DFT results

C10H24Cu2N4O8 (P-1), at 2 GPa
functional: HSE06+D3(BJ)
remark: not the ground state
calculated energy gap: 3.4 eV